Calculated properties

* Co5Li2Si4O14 [P-1]: PBE+U unit cell dimension a 5.447 angstrom, cell parameter along the b axis 7.502 angstrom, c 8.003 angstrom